{"compound": "hexagonal Au1 C2 In1 Ti4", "space_group": "P6̄m2, no. 187", "method": "HISS", "remark": "doubtful: the average over energy may be far from the value at the Fermi level itself, and can even change the other way", "average DOS within approximately ±0.2 eV of the Fermi level [states/eV per atom]": 0.487}
{"compound": "tetragonal ordered CuIn₀.₅Ga₀.₅", "space_group": "P4/mmm, no. 123", "system": "in the unit cell of Ir₂InGa", "method": "r2SCAN+SOC", "average DOS within approximately ±0.2 eV of the Fermi level [states/eV per atom]": 0.324, "average Fermi velocity [10⁵ m/s]": 10.48}
{"compound": "trigonal Al2 C2 Hf3 V1", "space_group": "P3m1, no. 156", "method": "HSE06", "remark": "doubtful: the average over energy may be far from the value at the Fermi level itself, and can even change the other way", "average DOS within approximately ±0.2 eV of the Fermi level [states/eV per atom]": 0.296}
{"compound": "tetragonal Cu2 Nb3", "space_group": "I4/mmm, no. 139", "method": "GGA-PBEsol", "average DOS within approximately ±0.2 eV of the Fermi level [states/eV per atom]": 0.615, "G_VRH [GPa]": 62.68, "polycrystalline Young's modulus (Hill) [GPa]": 168.2, "stiffness matrix element C11 [GPa]": 245.1, "stiffness matrix element C12 [GPa]": 154.6, "stiffness matrix element C13 [GPa]": 124.8}
{"compound": "CuNiSb", "space_group": "P4/nmm", "system": "on the lattice of RhNiSb", "method": "vdW-DF2", "average DOS within approximately ±0.2 eV of the Fermi level [states/eV per atom]": 0.729}
{"compound": "Ta2VCo2Ni", "space_group": "C2/m", "method": "PBEsol+SOC", "average DOS within approximately ±0.2 eV of the Fermi level [states/eV per atom]": 1.114}
{"compound": "tetragonal Ag1 Ta8", "space_group": "I4/mmm, no. 139", "method": "LDA (VWN)", "average DOS within approximately ±0.2 eV of the Fermi level [states/eV per atom]": 0.901}
{"compound": "As5P3", "space_group": "P3m1", "system": "+1% uniaxial strain along [11-20]", "method": "rVV10", "average DOS within approximately ±0.2 eV of the Fermi level [states/eV per atom]": 0.148, "ΔE vs. the undeformed cell [meV/atom]": 0.796, "axial stress under uniaxial loading (tensile positive) [GPa]": 1.002}
{"compound": "Sr3CaLi2", "space_group": "P4/mmm", "method": "HSE06", "average DOS within approximately ±0.2 eV of the Fermi level [states/eV per atom]": 0.818}
{"compound": "Ca3CoC4", "space_group": "C2/m", "system": "+1% biaxial strain in the (100) plane", "method": "HSE06", "average DOS within approximately ±0.2 eV of the Fermi level [states/eV per atom]": 0.205}
{"compound": "tetragonal Ag2 Pd1 Zr1", "space_group": "I4/mmm, no. 139", "method": "MS2", "average DOS within approximately ±0.2 eV of the Fermi level [states/eV per atom]": 0.663, "average Fermi velocity [10⁵ m/s]": 3.190}
{"compound": "tetragonal Ga4 Pb1", "space_group": "I4/m, no. 87", "system": "in the unit cell of Al₄Pb", "method": "GGA-PBEsol", "average DOS within approximately ±0.2 eV of the Fermi level [states/eV per atom]": 0.417}